With r2SCAN meta-GGA, we obtain for Si(SeO3)2 (P-3) a computed bandgap energy of 4.16 eV. Calculations on Bi₄O₄TeS (P2/m) with HSE06 hybrid DFT (remark: without spin-orbit coupling) yield a computed bandgap energy of 0.23 eV.